Calculated properties

RPBE//r2SCAN+rVV10 run on Ru (0001), bare, full inhibitor layer of bis(dimethylamino)dimethylsilane (bound by SiMe2(NMe2)2 → SiC6H17N2* + ½ H2), 1.57 nm² surface unit cell, packing density 1.9 molecules/nm² (remark: r2SCAN+rVV10 missed its lab check on layers' densities and losses) finished: reaction energy per molecule, averaged over the layer = 1.39 eV, reaction energy for reinstating the most weakly bound molecule in the layer = 1.59 eV
rev-vdW-DF2//r2SCAN+rVV10 run on amine-functionalized monoclinic HfO2(001) bearing 3.8 bridging NH2 and 3.8 bridging OH groups per square nanometer, full inhibitor layer of aniline (bound by aniline + NH2* → C6H6N* + NH3), 1.06 nm² surface unit cell, packing density 3.8 molecules/nm² (remark: r2SCAN+rVV10 missed its lab check on layers' densities and losses; the slab has a lower form) finished: reaction energy per molecule, averaged over the layer = -0.08 eV, reaction energy for reinstating the most weakly bound molecule in the layer = -0.18 eV
r2SCAN+rVV10 run on bare Mo(110), full inhibitor layer of butanal (bound by butanal → C4H7O* + ½ H2), 1.54 nm² cell, 5.9 molecules per nm² (remark: this method missed its lab check on layers' densities and losses) finished: reaction energy per molecule, averaged over the layer = -1.63 eV, reaction energy for reinstating the most weakly bound molecule in the layer = -0.60 eV
HSE06-D3(BJ)//r2SCAN+rVV10 run on amorphous SiO2 with 4.1 OH/nm², full inhibitor layer of phenylphosphonic acid (bound by PhPO3H2 + OH* → PC6H6O3* + H2O), 1.45 nm² surface unit cell, packing density 3.4 molecules/nm² (remark: r2SCAN+rVV10 missed its lab check on layers' densities and losses; one patch of a glass that a learned potential made; the slab has a lower form) finished: reaction energy per molecule, averaged over the layer = -0.91 eV, reaction energy for reinstating the most weakly bound molecule in the layer = -0.57 eV
rev-vdW-DF2//r2SCAN+rVV10 run on W (110), bare, full inhibitor layer of ethanol (bound by EtOH → C2H5O* + ½ H2), 1.48 nm² surface unit cell, packing density 6.7 molecules/nm² (remark: r2SCAN+rVV10 missed its lab check on layers' densities and losses) finished: reaction energy per molecule, averaged over the layer = -1.31 eV, reaction energy for reinstating the most weakly bound molecule in the layer = -0.90 eV
r2SCAN+rVV10 run on amorphous Al2O3 with 7.2 OH/nm², full inhibitor layer of acetic acid (bound by AcOH + OH* → C2H3O2* + H2O), 1.11 nm² surface unit cell, packing density 5.4 molecules/nm² (remark: this method missed its lab check on layers' densities and losses; one patch of a glass that a learned potential made; the full layer is unfavourable at 200 °C and 100 Pa; the slab has a lower form) finished: reaction energy per molecule, averaged over the layer = -0.33 eV, reaction energy for reinstating the most weakly bound molecule in the layer = 0.05 eV
r2SCAN+rVV10 run on bare TiN(100), full inhibitor layer of ethanol (bound by EtOH → C2H5O* + ½ H2), 1.78 nm² cell, 6.7 molecules per nm² (remark: this method missed its lab check on layers' densities and losses) finished: reaction energy per molecule, averaged over the layer = -1.51 eV, reaction energy for reinstating the most weakly bound molecule in the layer = -1.42 eV
r2SCAN+rVV10 run on a-Si3N4 surface bearing 4.3 NH2 groups and 4.3 NH groups per nm², full inhibitor layer of benzoic acid (bound by PhCOOH + NH2* → C7H5O2* + NH3), 1.16 nm² surface unit cell, packing density 4.3 molecules/nm² (remark: this method missed its lab check on layers' densities and losses; one patch of a glass that a learned potential made; the slab has a lower form) finished: reaction energy per molecule, averaged over the layer = -0.80 eV, reaction energy for reinstating the most weakly bound molecule in the layer = -0.64 eV
optB88-vdW//r2SCAN+rVV10 run on Cu (111), bare, full inhibitor layer of pyridine (bound by pyridine → C5H4N* + ½ H2), 1.48 nm² surface unit cell, packing density 4.7 molecules/nm² (remark: r2SCAN+rVV10 missed its lab check on layers' densities and losses; the full layer is unfavourable at 200 °C and 100 Pa) finished: reaction energy per molecule, averaged over the layer = -0.15 eV, reaction energy for reinstating the most weakly bound molecule in the layer = -0.11 eV
HSE06-D3(BJ)//r2SCAN+rVV10 run on Si(100)-(2×1), with one H on each dimer atom, full inhibitor layer of aniline (bound by aniline → C6H6N* + H*, opening a bond of the surface), 1.18 nm² cell, 3.4 molecules per nm² (remark: r2SCAN+rVV10 missed its lab check on layers' densities and losses; this layer may not form) finished: reaction energy per molecule, averaged over the layer = -0.70 eV, reaction energy for reinstating the most weakly bound molecule in the layer = -0.61 eV